| compound | space group | method | result |
|---|---|---|---|
| yttrium phosphide (Y4P3) | R-3m | r2SCANh | density 4.24 g/cm³ |
| α-NaOH | Cmcm | G0W0 with the Bethe-Salpeter equation (from r2SCAN) | computed optical gap by G0W0 and the Bethe-Salpeter equation 5.56 eV; energy of the lowest direct exciton by G0W0 and the Bethe-Salpeter equation 5.56 eV; computed binding energy of the exciton that the optical gap counts 1.22 eV |
| Rb2Hg(TeO3)2 | R-3m | r2SCAN+rVV10 | net magnetic moment 0.00 μB per atom |
| Pd2InGa | Fm-3m | r²SCAN | computed band gap 0.00 eV |